* MnBi (P6₃/mmc): DFT-PBEsol density of states N(E) averaged over approximately E_F ± 0.2 eV 0.493 states/eV per atom, Fermi velocity averaged over the Fermi surface 5.664 10⁵ m/s, spin polarization near the Fermi level 6.13 %, largest atomic spin magnetic moment 3.287 Bohr magnetons; vs expt.: ordered moment 4 μB (low-temperature phase, NiAs type, for Mn, 10 K, neutron diffraction)